Simulation summary

monoclinic YFeGe₂O₇ [C2/m]; r2SCAN+U; enthalpy of formation: -2.36 eV per atom
rhombohedral MgSbTe₂I [R3̄m]; r2SCAN+rVV10; enthalpy of formation: -0.62 eV per atom
cubic NaSr₃O₃F [I4̄3m]; GGA-PBEsol; enthalpy of formation: -2.73 eV per atom
Heusler Pd₂MnAl; r²SCAN; enthalpy of formation: -0.72 eV per atom